| crystal | symmetry | case | method | remark | result |
|---|---|---|---|---|---|
| Sr3SO6 | R-3 | - | r²SCAN | - | formation energy -2.3 eV per atom |
| TlSr12Cu11Sc12Se36 | Imm2 | - | r²SCAN | - | formation energy -1.7 eV per atom |
| Eu2MgZn | P4/mmm | - | r2SCAN+rVV10 | - | shear modulus 22 GPa; Young's modulus 53 GPa |
| CoB | Pnma | - | r²SCAN | - | surface energy of the lowest termination of the easiest face at the B-rich limit 2.43 J/m²; work function of the lowest termination of the easiest face at the B-rich limit 5.33 eV |
| Zn2GeSe4 | I-42m | (101)-oriented surface | r2SCAN+rVV10 | - | semilocal electron affinity 4.13 eV; semilocal ionisation energy 6.11 eV |
| Li6Mg | R-3 | - | r2SCAN+rVV10 | - | shear modulus 5 GPa; Young's modulus 13 GPa |
| Mg2Sn2As3P | C2 | interstitial Ag | r²SCAN | may include the filling of a band | binding energy of one added Ag atom -1.85 eV |
| Li2HfWO6 | R3 | - | HSE06 | - | theoretical band gap 4.7 eV |
| Bi4Te3Se3 | R3m | Ni_i defect | the study of a defect (r2SCAN+rVV10, against HSE06's band edges) | - | defect's formation energy in mid-gap, under the growth that favours it 0.71 eV; interstitial's formation energy in mid-gap, from its element 0.64 eV |
| Ti2NbO6 | P42/mnm | - | PBE0 | - | formation energy -3.0 eV per atom |
| ZnAlAsTe | R3m | - | r2SCAN+rVV10 | no self-trapped carrier was found | hole self-trapping energy 0.00 eV |
| Ni5B2 | C2/c | Co_i defect | GGA-PBEsol | with one Ni atom pushed out of its site | binding energy of one added Co atom -2.74 eV; volume that one added Co atom takes up 11.9 Å³ |
| LiIr4Al3 | I4/mmm | (116)-oriented surface | r²SCAN | - | work function 4.5 eV |
| Ta2NbB4 | Immm | - | r²SCAN | - | theoretical band gap 0.0 eV |
| Mg6Pt | Cmcm | (101)-oriented surface | r²SCAN | - | surface energy 0.9 J/m² |
| Sr3(BO3)2 | Pnnm | H_i defect | derived from HSE06, and from the study of a defect (r2SCAN, against HSE06's band edges) | - | formation energy of H⁺ at hydrogen's donor level 1.89 eV |
| orthorhombic MnNiGe | Pnma | (210)-oriented surface | r²SCAN | - | surface energy 1.3 J/m² |
| MnPtO4 | P21/c | - | r²SCAN | - | bulk modulus 237 GPa |
| Y2CoSi2 | C2/m | species: O2 | r²SCAN | - | energy given off on taking up O2 12.33 eV per molecule; mass that the first step takes up as O2 4.1 % |
| Ag4CdGe2S7 | Cc | elements: metals | r2SCANh | - | energy of the cheapest swap of two unlike atoms 0.01 eV |
| LaPdI | P-3m1 | - | r2SCAN+rVV10 | - | theoretical least direct gap 0.83 eV |
| Mo3N2 | R-3m | (01-12)-oriented surface | GGA-PBEsol | - | surface energy 2.9 J/m² |
| Gd12BiTa3O28 | C2/m | - | HSE06 | - | theoretical band gap 3.7 eV |
| Be15FeO16 | Cm | (001)-oriented surface | r²SCAN | - | surface energy 1.3 J/m² |
| Mn6ZnGaN2 | P4/mmm | (001)-oriented surface | r²SCAN | - | surface energy 1.2 J/m² |
| Cd4ZnTe5 | R3m | - | r²SCAN | - | volume 34 Å³ per atom |
| Ge2As2Te5 | P-3m1 | - | r2SCAN+D4 | - | exfoliation energy 16.9 meV/Å² |
| Cu15Zn4In | P4/mmm | (001) surface | RPBE | relaxed again to a volume 8% larger than its try's | adsorption energy of H by RPBE 0.014 eV; adsorption energy of CO by RPBE -0.64 eV; adsorption energy of H less that of CO by RPBE 0.66 eV |
| Fe5CoGa6 | Cmmm | - | r²SCAN | - | formation energy -0.1 eV per atom |
| ilmenite-type MnGeO3 | R-3 | (0001) surface | r2SCAN+U | - | ionization energy 4.5 eV |
| Li3Ca3In8 | Immm | - | r2SCAN+rVV10 | - | magnetic moment 0.0 μB per atom |
| Zn2AsN3 | Cmc21 | (110) surface | r²SCAN | - | surface energy 1.6 J/m² |